formula & symmetry & case & theory & remark & result \\
\hline
Ca$_{7}$Sb$_{16}$SiZn$_{16}$ & C2/m, monoclinic & - & HSEsol & - & formation energy -0.46 eV/atom \\
Be$_{7}$NbPd & R-3m, rhombohedral & - & r²SCAN+rVV10 & the magnetic order is undecided & magnetization M 0.02 μ_B/atom \\
Ni$_{3}$S$_{2}$Sb$_{2}$ & C2/m, monoclinic & - & r2SCAN & - & modulus of rigidity 25 GPa; modulus of elasticity in tension 66 GPa \\
IrRuS$_{2}$SbTe & P2$_{1}$, monoclinic & - & HSE06 & - & calculated E$_{g}$ (direct) 2.04 eV; calculated SOC-corrected band gap 1.29 eV \\
lanthanum oxyselenide (La$_{2}$O$_{2}$Se) & P-3m1, trigonal & - & r2SCAN & - & formation energy -3.40 eV/atom \\
Ca5Zn3Ge4O16 & P-1 & - & r2SCAN & - & modulus of rigidity 45 GPa; modulus of elasticity in tension 118 GPa \\
gadolinium titanium niobate (GdTiNbO$_{6}$) & Pna2$_{1}$, orthorhombic & - & r2SCAN & - & modulus of rigidity 92 GPa; modulus of elasticity in tension 237 GPa \\
BeTe$_{2}$Zn & P-4m2, tetragonal & - & HSE06 & - & formation energy -0.53 eV/atom \\
Cs$_{2}$In$_{4}$Pt$_{3}$Sb & R-3m, rhombohedral & - & r²SCAN+rVV10 & - & atomic volume 28.9 Å³ per atom \\
perovskite lanthanum tungsten nitride & - & - & r2SCAN & - & modulus of rigidity 57 GPa; modulus of elasticity in tension 155 GPa \\
platinum manganese (MnPt) & P4/mmm, tetragonal & (101) facet & r2SCAN & - & r2SCAN-calculated hydrogen adsorption energy ΔE_H -0.58 eV; r2SCAN-calculated oxygen adsorption energy ΔE_O 0.25 eV; r2SCAN-calculated ΔΔE_ads(H − O) -0.83 eV \\
IrTa$_{2}$W$_{17}$ & P4/nmm, tetragonal & - & r2SCAN & - & atomic volume 16.1 Å³ per atom \\
ordered Sn$_{0.125}$Ge$_{0.75}$Si$_{0.125}$ & I-4, tetragonal & - & HSE06 & - & calculated E$_{g}$ (direct) 0.82 eV; calculated SOC-corrected band gap 0.58 eV \\
GaInO$_{13}$Sn$_{4}$Zr & C2/m, monoclinic & - & HSE06 & - & calculated VBM–CBM gap 3.40 eV \\
Ir3AlSi3 & P41 & - & PBEsol & - & magnetization M 0.00 μ_B/atom \\
T′-La2CuO4 & I4/mmm & (103) surface & r²SCAN+U+rVV10 & - & specific surface energy 1.10 J/m^2 \\